First-principles data

Task: estimate the LDA result for the (0001) surface of ScWSi (P-62m).
Answer: surface energy 2.44 J/m2

Q: What does r2SCAN give for the (211) facet of cubic Ti3SnC4 (Pm-3m, #221)?
A: The surface energy is 1.34 J/m2.

Q: What does r2SCAN give for the (121) surface of YFe2B6 (Immm) (no spin)?
A: The surface energy is 2.14 J/m2.

Q: What does r2SCAN give for the (100) facet of tetragonal Nb4CoSi (P4/mcc, #124) (non-spin-polarized)?
A: The surface energy is 2.80 J/m2.

Task: estimate the r2SCAN result for the (001) surface of Ti3Mn2Rh (P4/mmm).
Answer: surface energy 1.76 J/m2

Q: What does r2SCAN+rVV10 give for the (221) facet of monoclinic Tl2Pb2Te3 (C2/c, #15)?
A: The surface energy is 0.34 J/m2.

Q: What does r2SCAN+rVV10 give for the (101) surface of Ag3AsSe4 (Pmn21)?
A: The surface energy is 0.39 J/m2.

Task: estimate the r2SCAN result for the (010) facet of orthorhombic Ca3Ga3Si2 (Cmcm, #63).
Answer: surface energy 0.55 J/m2

Task: estimate the r2SCAN result for the (-121) facet of triclinic ZrBe8Sn7As12P4 (P1, #1).
Answer: surface energy 0.90 J/m2

Q: What does r2SCAN give for the (130) facet of orthorhombic Zr3SnN (Cmcm, #63)?
A: The surface energy is 1.45 J/m2.

Q: What does r2SCAN give for the (111) surface of PrNiGe2 (Cmcm) (no spin)?
A: The surface energy is 1.21 J/m2.

Q: What does r2SCAN+rVV10 give for the (11-3) facet of tetragonal BaTl8 (I4/mmm, #139) (remark: perhaps lowered by a distortion)?
A: The surface energy is 0.48 J/m2.